r2SCAN meta-GGA gives Ca2RhC2 in P-3m1, No. 164 a ρ × λ (worst axis) of 40.3 ×10⁻¹⁶ Ω m².
r2SCAN meta-GGA predicts that Zr2PdAl6 in P-3m1 has an unscreened Drude plasma energy of 3.13 eV, a smallest eigenvalue of the unscreened plasma frequency tensor of 2.82 eV, a position of the lowest plasmon resonance of 16.81 eV, a solar energy absorption of an opaque layer of 41 %, a luminous transmittance T_lum for a 10 nm thin film of 20 % and a spectral width of the hyperbolic regime of 0.00 eV.